first intermediate in the aqueous cleavage of the Si-C bond of Si(CH3)2(OH)-CH3 (a cluster model of a low-k organosilicate) by acid hydrolysis with H3O⁺, 3 further explicit waters, etchant at 1 mol/L, dissociative path; at this point: with the bond broken and nothing in its place by B3LYP-D4/C-PCM => Si-C distance (bond to the leaving group) 2.838 Å
electron-induced loss of a singly charged bromine cation from gas-phase CClBr2 leaving neutral CClBr and 2 free electrons by B2GP-PLYP-D3(BJ)//ωB97X-D3(BJ) (remark: not checked against measurements) => thermochemical threshold energy at 0 K 13.98 eV
bare molybdenum(110), reaction C2F3O* → CF3* + CO* at a full inhibitor layer of CF3COOH (bound by CF3COOH → C2OF3* + O* + ½ H2; 3.9 per nm²), 1.54 nm² of surface per supercell by r2SCAN+rVV10 (remark: this method missed its lab check on layers' densities and losses; the products may lie far above their lowest places) => reaction energy (to the adsorbed products) 1.37 eV
Cl-covered Ge(111), reaction GeH4(g) + Cl* → H* + GeH3Cl(g) (exchange with a surface group; the two bonds swap partners) at a surface Ge atom, 1.25 nm² cell by HSE06-D3(BJ)//r2SCAN+rVV10 with a CCSD(T) cluster correction (remark: not checked against measurements) => activation barrier (from the adsorbed state) 2.10 eV, transition-state energy (relative to the separated reactants) 1.92 eV, reverse barrier (from the adsorbed products) 2.23 eV, overall barrier (largest rise from any state to a later one, desorption included) 2.10 eV
the gas-phase dissociative ionization e⁻ + SeHPh → SeH + Ph⁺ + 2 e⁻ by PBE0-D3(BJ)//ωB97X-D3(BJ) (remark: not checked against measurements) => thermochemical threshold energy at 0 K 11.40 eV
amorphous SiO2 with one OH group to six Si (modelled as Si36O75H6), one N2 molecule, at one cell's bottleneck, centred 2.33 Å from the nearest atom of the undisturbed glass, closest contact N to O 2.66 Å by r2SCAN+rVV10 (remark: the glass is a bond-switching model) => length of the hop over the barrier 5.6 Å, largest net move of an atom of the glass in the hop over the barrier 1.0 Å, barrier of that single hop from its shallower side (at coarser settings) 0.37 eV, barrier of that single hop from its deeper side (at coarser settings) 0.63 eV
amorphous HfO2 on monolayer MoS2, Hf atom (bonded to 5 O at 1.99 to 2.13 Å; 2.1 Å into the amorphous HfO2 from the interface) in a stack by r2SCAN ΔSCF on HSE06+D3(BJ) geometries (remark: atoms' shifts narrowly missed their lab check; one small model of the interface; the frozen core made Hf's shifts 21% too large in test molecules) => core-level Hf 4f binding-energy shift (relative to the mean line inside the amorphous HfO2) -0.38 eV
La,Nb co-doped antipolar orthorhombic Pbca ZrO2 with 6.25% La and 6.25% Nb on the cation sites, σ = 0, single SQS configuration, Zr28La2Nb2O64 by r2SCAN+rVV10 => mean Bader charge of La 2.15 e, mean Bader charge of Zr 2.69 e, mean Bader charge of Nb 2.88 e, mean Bader charge of O -1.33 e
YAuSn (P63mc), r2SCAN structure by PBEsol => ballistic conductance per area (across the (0001) plane) 0.0639 ×10¹⁵ S/m², ballistic conductance per area (across the (10-10) plane) 0.0918 ×10¹⁵ S/m², ballistic conductance per area (across the (11-20) plane) 0.0952 ×10¹⁵ S/m², ballistic conductance per area (across the (10-11) plane) 0.0881 ×10¹⁵ S/m²
OH/H-terminated Si(100)-(2×1) (one of each per dimer, all OH on the same side of the dimer row), band of the bend of SiH bonded to three Si (4 modes per cell) at the reacting site before the step O-H* + MoO2Cl2 → O-MoO2Cl* + HCl, computational cell 1.2 nm² in area by rev-vdW-DF2 => harmonic wavenumber (intensity-weighted mean) 587 cm-1
low-density amorphous InGaZnO4 (4.75 g/cm³), Ga atom (bonded to 4 O; 3.43 Å from the defect) at an O vacancy holding two H (charge +2; as one H on metal and a hydroxyl; the missing O was bonded to 2 In, 1 Ga and 1 Zn; nearest metals Ga at 1.9 Å, In at 2.2 Å, In at 2.6 Å, Zn at 2.6 Å and Zn at 3.5 Å) by r²SCAN (remark: such values missed their lab check; a learned potential made the glass) => quadrupole coupling C_Q of ⁷¹Ga 21.4 MHz, field-gradient asymmetry η 0.72
Pb2ZrTiO6 (R3m, #160), substitutional tin impurity at the lead site (Sn_Pb), Wyckoff 3a site, 9-fold coordinated by O, mean neighbour distance 2.77 Å by HSE06 => highest stable charge 2 e, lowest stable charge 0.00 e